Simulation summary

crystal; symmetry; system; method; remark; result
hexagonal Hf5Ga3; P6_3/mcm; neutral gallium self-interstitial, 32-atom cell, Ga-rich growth conditions; r²SCAN; -; formation enthalpy 0.25 eV
monoclinic Ca3RhSn3; C2/m; (001) face, 14.2 Å thick film; r²SCAN; -; "mean distance to the closest neighbouring atom 2.929 Å; slab thickness between the outermost nuclei 12.18 Å; minimum atomic pair distance r_min 2.603 Å"
tetragonal Ir5Ge7; I4mm; ruthenium substituting for iridium (5-fold site), substitution level 1/15; PBEsol; -; ΔE_sub 0.29 eV
ilmenite-type nickel titanate; -; (11-20) face, 7.5 Å thick film; r²SCAN; not the ground state; highest spin magnetic moment among all atomic sites 1.662 μB
hexagonal LaPtPdIn; P-6m2; -; SCAN+rVV10; doubtful: it includes the strain energy of another functional's geometry; ΔE_f -0.98 eV per atom
Hf3TiSe8; P-3m1; P substituting for Se (site 3 of 4), 1 in 24; rVV10; -; ΔE_sub 1.40 eV
NaLuRhSb; Imm2; -; TASK; -; calculated electronic band gap 0.35 eV
rhombohedral VInO3; R3c; -; HSEsol; -; calculated electronic band gap 1.87 eV
monoclinic Y2C3N6; C2/m; erbium substituting for yttrium, 25% Er substitution; DD-r2SCANH; -; "calculated HOMO-LUMO gap 4.332 eV; cell spin magnetic moment 3 μB; highest spin magnetic moment among all atomic sites 2.987 μB"
wurtzite-derived cadmium germanium nitride; -; (010) face, 3.4 Å thick film; PBEsol; -; electron affinity 4.31 eV
orthorhombic SrLaCo; Cmcm; (100) face, 7.8 Å thick film; PBEsol; -; surface energy σ 0.69 J/m^2
tetragonal NiAgCu5; I4mm; neutral missing copper atom (site 4 of 5), 35-atom cell, μ_i = μ_i(pure element); PBEsol; -; formation enthalpy 1.06 eV
monoclinic GaB3N2P2; Cm; silicon substituting for gallium (3-fold site), substitution level 1/4; r²SCAN; -; N(E) within ~0.4 eV of E_F 0.132 states/eV per atom
VWPd; P4/nmm; -; HSE06; -; calculated electronic band gap 0.00 eV
monoclinic IrInO4; P2/c; (001) face, 7.9 Å thick film; HISS+SOC; doubtful; electron affinity 6.00 eV
Cu3Si; P63/mmc; (0001) surface, 10.2 Å film; PBEsol+D3(BJ)-ATM; -; workfunction 4.97 eV
Ti4AuGaC2; P-6m2; neutral C vacancy, 32-atom cell; r²SCAN; -; "mean outward displacement of first-shell atoms from the defect site 0.066 Å; largest host-atom relaxation distance 0.081 Å"
orthorhombic Co2In3AgCu4; Amm2; -; HSE06; doubtful: it includes the strain energy of another functional's geometry; energy relative to the composition-weighted average of CoAg2Cu2 and CoIn2Cu2 in their I4/mmm forms -43.81 meV per atom
orthorhombic MgZnO2; Pmmn; (100) face, 4.5 Å thick film; SevenNet-0 (machine-learned potential); -; surface energy σ 1.91 J/m^2
ZrTa2C3; C2/c; -; PBEsol; -; N(E) within ~0.4 eV of E_F 0.285 states/eV per atom
orthorhombic Cs2Pt2NiSe4; Fmmm; neutral missing cesium atom, simulation box of 36 atoms; r²SCAN; -; "mean outward displacement of first-shell atoms from the defect site -0.026 Å; largest host-atom relaxation distance 0.263 Å"
L10 VPt; -; (101) face, 11.0 Å thick film; r2SCAN+D3(BJ)-ATM; -; N(E) within ~0.2 eV of E_F 0.895 states/eV per atom
cubic francium astatide; Pm-3m; (110) face, 6.6 Å thick film; PBEsol; -; electron affinity 2.14 eV
KAs2; C2/m; -; optB88-vdW; -; "calculated widest gap in the density of states around E_F 0.346 eV; calculated HOMO-LUMO gap 0.346 eV"
monoclinic TaNb7C4; Cm; intermediate pair; PBEsol; doubtful: the cells may differ in a second way, such as a distortion that only some of them made, so their differences needn't come from the stated change; defect–defect interaction energy (negative if attractive) -0.070 eV
K2NiF4-type barium orthostannate; -; carbon substituting for oxygen (next to 1 Sn), substitution level 1/20; DD-r2SCANH; -; "calculated widest gap in the density of states around E_F 3.655 eV; calculated HOMO-LUMO gap 3.655 eV; cell spin magnetic moment 2 μB; highest spin magnetic moment among all atomic sites 1.235 μB"
B2 PdAl; Pm-3m; gold substituting for palladium, substitution level 1/16; PBEsol; -; N(E) within ~0.4 eV of E_F 0.328 states/eV per atom
tetragonal Y2Ni4AuAs3; P-4m2; neutral yttrium antisite on the nickel site (site 1 of 3), simulation box of 30 atoms; HSE06; -; N(E) within ~0.4 eV of E_F 0.324 states/eV per atom
monoclinic BaAg12; C2/m; neutral silver self-interstitial, 26-atom cell, Ba-rich growth conditions; r²SCAN; -; formation enthalpy 1.05 eV
Sn5HgSe6; C2/m; (010) surface, 6.3 Å film; r²SCAN; -; N(E) within ~0.2 eV of E_F 0.294 states/eV per atom
BaCoNiP2; I-4m2; -; MACE-MPA-0 (machine-learned potential); -; "Hill-averaged shear modulus G_H 42.19 GPa; isotropic Young's modulus in the Voigt–Reuss–Hill (VRH) scheme 108.6 GPa; elastic tensor component C11 162.3 GPa; elastic tensor component C12 35.29 GPa; elastic tensor component C13 64.13 GPa; elastic tensor component C33 113.9 GPa"
L12 PtNi3; Pm-3m; lithium substituting for nickel, substitution level 1/24; r²SCAN; -; ΔE_sub -0.43 eV